Relaxed structures from a DFT study of interstitial H at the perfect screw dislocation in SiC (F-43m)

They can include metastable forms and reference structures, such as a clean host or a free molecule. Learned potentials proposed many of the starting structures, and made any amorphous part.

The defect in the dipole's cell (C288HSi288, charge +3), relaxed in r2SCAN:
577
Lattice="16.3671 -15.1168 1.5399 15.8743 15.1168 -1.5401 0 0 12.3218" pbc="T T T"
Si 23.155 7.876 -0.763
C 10.639 7.19 -0.565
C 21.36 7.275 -0.611
Si 10.639 5.303 -0.515
Si 12.419 7.831 -0.462
Si 19.549 10.431 -0.469
C 14.231 4.711 -0.38
C 19.574 4.772 -0.448
Si 15.999 5.367 -0.379
C 15.996 7.25 -0.413
Si 17.771 7.903 -0.447
C 12.417 9.72 -0.434
C 17.768 9.786 -0.404
Si 14.192 10.37 -0.367
Si 14.252 2.827 -0.268
C 14.171 12.257 -0.257
Si 15.938 12.915 -0.227
Si 12.616 0.281 -0.03
Si 17.85 0.349 -0.023
Si 26.057 0.271 0.016
Si 31.34 0.311 0.009
C 15.876 14.8 -0.034
C 10.925 -0.392 0.054
Si 4.423 0.369 0.067
C 19.773 -2.8 0.335
Si 10.878 -2.279 0.299
C 4.372 2.249 0.298
Si 27.709 2.803 0.316
Si 21.542 -2.167 0.412
C 25.918 2.143 0.408
C 9.13 -2.99 0.523
Si 6.146 2.865 0.507
Si 9.096 -4.815 0.596
C 6.141 4.753 0.588
C 23.405 -5.35 0.685
Si 24.07 5.356 0.67
C 24.066 7.232 0.723
C 7.285 -5.364 0.832
Si 7.935 5.331 0.823
C 7.942 7.223 0.781
Si 25.206 -4.791 0.939
Si 22.224 2.944 0.949
C 22.261 4.785 0.889
Si 9.742 7.806 0.941
C 25.208 -2.899 1.036
Si 20.457 7.919 0.97
C 20.46 9.801 1.024
Si 5.423 -2.134 1.14
C 8.272 -0.463 1.123
C 9.803 2.143 1.079
C 11.549 4.683 1.07
Si 13.324 5.33 1.135
Si 18.668 5.404 1.101
C 13.319 7.216 1.096
C 18.675 7.281 1.075
Si 15.095 7.867 1.129
Si 11.527 10.33 1.1
C 3.65 -2.797 1.195
Si 26.983 -2.266 1.232
C 20.478 2.273 1.209
Si 11.57 2.795 1.182
C 16.902 4.745 1.171
C 15.088 9.752 1.165
Si 16.863 10.404 1.164
C 15.158 2.198 1.313
Si 16.909 2.863 1.283
C 16.837 12.289 1.278
C 26.931 -0.375 1.509
Si 1.753 0.342 1.544
Si 9.947 0.266 1.467
Si 15.219 0.314 1.526
Si 20.466 0.402 1.48
C 5.318 -0.256 1.575
C 13.476 -0.348 1.569
C 18.762 -0.285 1.567
Si 28.702 0.285 1.56
C 15.406 -12.919 1.741
Si 17.178 -12.264 1.768
C 17.086 -2.828 1.783
Si 13.518 -2.234 1.756
Si 18.844 -2.18 1.807
C 28.612 2.169 1.802
Si 3.475 2.875 1.841
C 17.153 -10.377 1.877
Si 13.584 -9.784 1.91
Si 18.931 -9.735 1.943
Si 15.348 -7.254 1.92
C 15.337 -5.366 1.887
Si 17.109 -4.721 1.891
C 11.757 -2.886 1.856
C 11.797 -10.431 1.971
C 13.568 -7.9 1.951
C 18.925 -7.844 1.973
C 20.707 -5.316 2.03
Si 11.765 -4.769 1.958
Si 8.182 -2.248 2.009
Si 25.022 2.813 2.049
Si 9.988 -7.279 2.112
Si 20.707 -7.215 2.073
C 9.986 -5.406 2.117
C 22.512 -2.787 2.075
Si 6.998 0.443 2.107
C 7.052 2.307 2.1
C 24.979 4.692 2.14
Si 22.499 -4.715 2.162
Si 23.157 7.889 2.317
Si 6.378 -4.69 2.436
C 23.187 2.258 2.387
C 8.857 4.694 2.435
C 26.117 -5.436 2.486
C 6.387 -2.793 2.535
Si 8.856 2.801 2.499
Si 21.349 5.418 2.466
C 10.64 7.193 2.522
C 21.362 7.285 2.473
Si 24.323 -2.3 2.573
C 19.574 4.779 2.631
Si 10.643 5.306 2.569
Si 12.42 7.831 2.622
Si 17.769 7.901 2.635
Si 19.547 10.426 2.612
C 27.89 -2.897 2.749
Si 23.095 0.45 2.669
Si 19.56 2.912 2.736
C 14.226 4.708 2.702
Si 15.995 5.365 2.703
C 15.994 7.248 2.669
C 12.417 9.719 2.652
C 17.766 9.783 2.677
Si 14.193 10.369 2.717
Si 2.73 -2.171 2.802
Si 29.655 -2.237 2.846
C 12.477 2.162 2.788
C 17.821 2.236 2.846
Si 14.243 2.821 2.814
C 14.172 12.256 2.829
Si 15.938 12.915 2.858
C 29.615 -0.349 3.045
C 10.733 -0.374 3.139
C 2.63 -0.29 3.052
C 16.137 -0.316 3.101
C 21.453 -0.255 3.085
Si 12.53 0.282 3.055
Si 26.127 0.276 3.128
Si 31.365 0.312 3.083
Si 4.367 0.361 3.139
Si 17.866 0.356 3.059
C 15.878 14.801 3.056
C 18.074 -12.889 3.287
Si 14.516 -12.291 3.317
C 14.425 -2.861 3.313
Si 16.182 -2.206 3.288
C 14.481 -10.406 3.427
Si 16.26 -9.757 3.426
Si 14.44 -4.748 3.419
C 19.774 -2.799 3.411
Si 10.835 -2.249 3.38
C 24.446 -0.475 3.442
C 4.37 2.251 3.38
Si 27.722 2.81 3.4
C 19.826 -10.357 3.491
C 16.246 -7.869 3.462
Si 12.674 -7.278 3.509
Si 18.025 -7.229 3.496
C 12.668 -5.396 3.484
C 18.017 -5.335 3.458
Si 19.794 -4.704 3.525
Si 21.543 -2.18 3.491
C 25.935 2.151 3.489
Si 10.904 -9.797 3.555
Si 21.607 -9.732 3.633
C 10.89 -7.922 3.607
C 21.606 -7.846 3.645
C 9.047 -2.818 3.599
Si 6.135 2.921 3.597
Si 9.067 -4.737 3.674
C 6.137 4.782 3.675
Si 24.071 5.357 3.743
Si 23.399 -7.261 3.806
C 23.407 -5.366 3.76
C 24.064 7.232 3.798
C 7.281 -5.344 3.913
Si 7.939 5.338 3.905
C 7.943 7.228 3.863
Si 25.224 -4.843 3.994
Si 22.227 2.916 4.01
C 22.267 4.765 3.954
Si 9.739 7.813 4.031
C 25.255 -3.003 4.063
Si 20.453 7.916 4.052
C 20.453 9.793 4.107
Si 5.424 -2.155 4.219
C 9.783 2.117 4.182
C 11.543 4.675 4.155
Si 13.321 5.325 4.218
Si 18.665 5.403 4.181
C 13.317 7.213 4.179
C 18.672 7.278 4.156
Si 15.094 7.865 4.211
C 15.088 9.751 4.248
Si 11.523 10.33 4.187
Si 16.864 10.405 4.246
C 3.649 -2.807 4.275
Si 27.015 -2.293 4.297
C 20.479 2.275 4.279
Si 11.559 2.781 4.272
C 16.9 4.744 4.251
C 15.157 2.198 4.389
Si 16.908 2.863 4.362
C 16.839 12.29 4.361
Si 20.499 0.424 4.527
C 13.475 -0.351 4.615
C 27.054 -0.393 4.552
C 5.258 -0.29 4.633
Si 1.759 0.342 4.639
Si 15.216 0.313 4.588
Si 28.762 0.281 4.63
Si 6.979 0.417 4.625
C 18.801 -0.286 4.659
Si 9.899 0.242 4.725
C 15.414 -12.919 4.822
Si 17.183 -12.264 4.849
Si 13.514 -2.236 4.824
C 11.753 -2.892 4.913
C 17.096 -2.825 4.868
Si 18.859 -2.185 4.893
C 28.623 2.165 4.881
Si 3.476 2.875 4.925
C 17.155 -10.378 4.958
Si 13.587 -9.781 4.992
Si 18.931 -9.737 5.023
C 13.57 -7.897 5.034
Si 15.35 -7.252 5.002
C 15.34 -5.363 4.97
Si 11.764 -4.773 5.026
Si 17.113 -4.719 4.974
C 11.802 -10.427 5.054
C 18.923 -7.848 5.053
C 20.699 -5.331 5.107
C 22.488 -2.83 5.136
C 24.401 -0.503 5.112
Si 25.001 2.822 5.119
Si 9.987 -7.28 5.173
Si 20.704 -7.226 5.152
C 9.983 -5.406 5.165
Si 22.486 -4.738 5.234
C 7.041 2.24 5.159
C 24.971 4.696 5.216
Si 8.175 -2.298 5.266
Si 23.154 7.877 5.397
Si 6.367 -4.704 5.525
Si 24.301 -2.347 5.473
C 23.157 2.265 5.486
C 8.847 4.691 5.515
Si 21.347 5.406 5.544
C 21.36 7.273 5.548
C 26.11 -5.425 5.579
C 6.368 -2.821 5.637
C 8.264 -0.47 5.61
Si 8.836 2.795 5.579
C 10.636 7.194 5.605
Si 23.015 0.476 5.675
C 19.573 4.771 5.709
Si 10.638 5.305 5.652
Si 12.418 7.831 5.704
Si 17.771 7.903 5.716
C 12.414 9.719 5.735
Si 19.549 10.431 5.693
C 27.881 -2.899 5.84
Si 19.555 2.903 5.821
C 14.23 4.712 5.783
Si 15.998 5.367 5.783
C 15.996 7.25 5.75
C 17.768 9.785 5.759
Si 14.19 10.368 5.8
Si 2.734 -2.166 5.884
Si 29.649 -2.24 5.934
C 12.495 2.165 5.869
C 17.815 2.231 5.922
Si 14.251 2.827 5.894
C 14.167 12.254 5.913
Si 15.935 12.913 5.94
Si 26.068 0.255 6.033
C 29.611 -0.352 6.141
C 2.66 -0.284 6.142
Si 12.614 0.282 6.132
Si 17.858 0.351 6.142
C 15.873 14.799 6.138
C 10.923 -0.391 6.215
C 16.119 -0.316 6.172
Si 31.358 0.31 6.175
Si 4.423 0.37 6.23
C 21.493 -0.28 6.268
C 18.075 -12.888 6.371
Si 14.521 -12.29 6.398
C 14.415 -2.858 6.392
Si 16.176 -2.205 6.366
C 14.483 -10.406 6.507
Si 16.261 -9.757 6.507
C 16.247 -7.87 6.543
C 18.018 -5.336 6.539
Si 14.435 -4.746 6.5
C 19.788 -2.801 6.496
Si 10.877 -2.278 6.46
C 25.893 2.118 6.545
C 4.373 2.25 6.461
Si 27.703 2.791 6.47
C 19.827 -10.356 6.573
Si 10.898 -9.791 6.633
Si 12.67 -7.275 6.589
Si 18.025 -7.23 6.576
C 12.659 -5.391 6.564
Si 19.796 -4.708 6.606
Si 21.571 -2.207 6.586
Si 21.606 -9.725 6.724
C 10.881 -7.909 6.687
C 21.606 -7.84 6.73
C 9.129 -2.99 6.684
Si 6.146 2.867 6.669
C 23.399 -5.355 6.841
Si 9.096 -4.815 6.757
C 6.142 4.755 6.75
Si 24.066 5.354 6.828
Si 23.4 -7.254 6.888
C 7.94 7.231 6.943
C 24.063 7.23 6.882
C 7.285 -5.363 6.993
C 22.259 4.771 7.038
Si 7.936 5.336 6.985
Si 25.196 -4.78 7.062
C 25.185 -2.869 7.104
Si 22.21 2.929 7.091
Si 9.731 7.832 7.103
Si 20.458 7.914 7.132
C 9.803 2.145 7.241
C 11.549 4.686 7.234
C 18.676 7.277 7.236
C 20.46 9.798 7.185
Si 5.423 -2.134 7.303
C 8.271 -0.462 7.284
Si 11.57 2.797 7.345
C 16.902 4.743 7.331
Si 13.324 5.33 7.298
Si 18.668 5.401 7.262
C 13.319 7.217 7.26
Si 15.095 7.866 7.292
C 15.087 9.751 7.329
Si 11.513 10.346 7.261
Si 16.863 10.403 7.326
C 3.65 -2.797 7.358
Si 26.972 -2.262 7.364
C 20.468 2.263 7.36
Si 16.909 2.861 7.444
C 16.835 12.287 7.442
C 15.157 2.197 7.472
C 26.899 -0.375 7.592
Si 9.946 0.267 7.628
C 5.318 -0.256 7.738
C 13.474 -0.349 7.727
C 18.765 -0.291 7.723
Si 1.751 0.341 7.712
Si 15.217 0.312 7.684
Si 28.686 0.281 7.69
Si 20.462 0.402 7.656
C 15.412 -12.92 7.905
Si 17.181 -12.264 7.931
C 17.091 -2.83 7.944
Si 13.517 -2.235 7.916
C 17.154 -10.378 8.039
C 15.337 -5.367 8.048
C 11.756 -2.887 8.016
Si 18.851 -2.184 7.969
C 28.599 2.162 7.958
Si 3.475 2.875 8.004
C 11.79 -10.44 8.129
Si 13.581 -9.788 8.07
Si 18.93 -9.736 8.105
C 13.566 -7.903 8.112
C 18.923 -7.847 8.134
Si 15.347 -7.255 8.082
Si 11.765 -4.77 8.118
Si 17.11 -4.722 8.053
Si 20.704 -7.221 8.235
C 20.7 -5.326 8.192
C 22.492 -2.82 8.233
Si 8.182 -2.248 8.17
Si 24.997 2.807 8.205
Si 9.986 -7.281 8.272
C 9.985 -5.407 8.277
Si 22.488 -4.732 8.324
Si 6.998 0.444 8.269
C 7.052 2.309 8.261
C 24.971 4.685 8.295
Si 23.157 7.884 8.478
C 26.093 -5.389 8.646
Si 6.378 -4.692 8.597
Si 24.292 -2.325 8.623
C 23.151 2.28 8.551
C 8.856 4.698 8.596
Si 21.351 5.406 8.629
C 21.363 7.276 8.632
C 6.387 -2.795 8.696
Si 8.857 2.804 8.661
Si 10.641 5.315 8.728
C 10.634 7.209 8.68
Si 22.958 0.517 8.795
C 19.575 4.772 8.792
C 15.996 7.246 8.829
Si 12.417 7.839 8.781
Si 17.771 7.899 8.795
C 12.408 9.729 8.81
C 17.767 9.781 8.838
Si 19.548 10.424 8.773
C 27.856 -2.88 8.909
C 12.478 2.161 8.948
Si 19.558 2.903 8.905
C 14.227 4.706 8.863
Si 15.997 5.363 8.864
Si 14.187 10.373 8.877
Si 2.729 -2.172 8.965
Si 29.631 -2.235 9.009
C 24.386 -0.494 9.004
C 17.817 2.231 9.004
Si 14.244 2.82 8.975
C 14.159 12.261 8.988
Si 15.93 12.915 9.018
C 2.629 -0.291 9.217
C 29.567 -0.348 9.206
Si 12.53 0.281 9.214
Si 17.856 0.348 9.222
Si 26.074 0.274 9.212
Si 31.338 0.31 9.247
C 15.863 14.8 9.216
C 10.732 -0.375 9.3
C 16.127 -0.319 9.252
C 21.407 -0.258 9.272
Si 4.366 0.36 9.302
Si 16.179 -2.208 9.447
C 18.074 -12.889 9.451
Si 14.508 -12.295 9.476
C 14.422 -2.864 9.472
Si 10.834 -2.25 9.54
C 4.37 2.251 9.541
C 14.476 -10.41 9.587
Si 16.257 -9.76 9.587
C 16.244 -7.872 9.623
C 12.666 -5.4 9.644
C 18.015 -5.337 9.62
Si 14.438 -4.75 9.58
C 19.775 -2.8 9.577
C 25.902 2.137 9.639
Si 27.699 2.801 9.558
C 19.827 -10.356 9.653
Si 10.897 -9.803 9.714
Si 12.671 -7.282 9.67
Si 18.023 -7.23 9.657
Si 19.792 -4.705 9.689
Si 21.547 -2.18 9.658
Si 21.607 -9.73 9.796
C 10.887 -7.927 9.767
C 21.606 -7.843 9.808
Si 9.066 -4.739 9.835
C 9.047 -2.82 9.76
Si 6.135 2.922 9.759
C 6.137 4.784 9.837
C 23.399 -5.355 9.927
Si 24.067 5.348 9.909
Si 23.399 -7.252 9.971
C 7.942 7.234 10.024
C 24.063 7.226 9.96
C 7.28 -5.347 10.074
H 24.098 -0.571 10.084
C 22.264 4.759 10.125
Si 7.939 5.342 10.066
Si 25.199 -4.785 10.167
C 25.193 -2.906 10.237
Si 22.214 2.908 10.206
Si 9.735 7.829 10.189
Si 20.454 7.912 10.213
C 9.784 2.117 10.342
C 11.543 4.676 10.311
Si 18.668 5.4 10.343
C 13.317 7.215 10.335
C 18.674 7.275 10.317
C 20.454 9.791 10.267
Si 11.516 10.344 10.346
C 3.65 -2.809 10.436
Si 5.425 -2.156 10.38
C 20.468 2.263 10.448
Si 11.56 2.782 10.431
C 16.902 4.742 10.412
Si 13.321 5.326 10.376
Si 15.094 7.866 10.369
C 15.088 9.752 10.405
Si 16.864 10.405 10.404
Si 26.969 -2.264 10.463
C 15.158 2.196 10.55
Si 16.91 2.861 10.523
C 16.839 12.291 10.517
C 26.93 -0.375 10.722
Si 15.214 0.31 10.746
Si 20.472 0.398 10.735
C 13.473 -0.353 10.775
C 5.26 -0.291 10.794
C 18.761 -0.287 10.803
Si 1.75 0.341 10.799
Si 28.69 0.282 10.792
Si 6.98 0.417 10.785
Si 9.901 0.242 10.886
C 15.404 -12.921 10.983
Si 17.177 -12.266 11.009
C 17.087 -2.829 11.027
Si 13.513 -2.238 10.984
C 28.604 2.166 11.041
C 17.152 -10.379 11.118
C 15.337 -5.367 11.131
Si 17.109 -4.721 11.135
C 11.752 -2.894 11.073
Si 18.845 -2.179 11.05
Si 3.474 2.874 11.086
C 11.793 -10.434 11.213
Si 13.58 -9.786 11.153
Si 18.93 -9.737 11.185
C 13.566 -7.902 11.195
C 18.923 -7.847 11.214
Si 15.347 -7.255 11.164
Si 11.763 -4.775 11.186
Si 9.985 -7.284 11.334
Si 20.705 -7.221 11.314
C 9.982 -5.409 11.326
C 20.701 -5.324 11.272
C 22.491 -2.804 11.314
C 7.042 2.239 11.319
Si 24.993 2.808 11.304
Si 22.488 -4.719 11.403
Si 8.176 -2.299 11.427
C 24.973 4.69 11.381
C 26.1 -5.399 11.74
Si 6.368 -4.706 11.685
C 23.156 2.268 11.676
Si 8.836 2.794 11.738
C 8.848 4.689 11.674
Si 21.349 5.408 11.71
C 6.369 -2.822 11.798
Si 24.291 -2.31 11.774
C 8.266 -0.471 11.77
C 27.863 -2.883 11.999
Si 2.734 -2.167 12.042
C 12.496 2.165 12.029
Si 19.559 2.903 11.986
Si 29.635 -2.234 12.092
C 17.816 2.232 12.087
C 24.398 -0.495 12.158
Si 23.005 0.512 12.159
C 2.659 -0.284 12.299
C 16.111 -0.317 12.335
C 21.374 -0.262 12.335
C 29.577 -0.347 12.297
C 18.071 -12.889 12.531
Si 16.171 -2.206 12.527
Si 14.509 -12.294 12.557
C 14.411 -2.859 12.553
C 14.478 -10.409 12.667
C 19.826 -10.356 12.734
Si 16.258 -9.759 12.667
C 16.246 -7.872 12.703
Si 18.024 -7.229 12.737
C 12.658 -5.392 12.725
C 18.017 -5.336 12.701
Si 14.434 -4.746 12.66
Si 10.896 -9.794 12.796
C 10.881 -7.911 12.848
Si 12.668 -7.276 12.751
Si 19.793 -4.702 12.768
Si 21.605 -9.725 12.885
C 21.607 -7.839 12.892
Si 23.401 -7.251 13.051
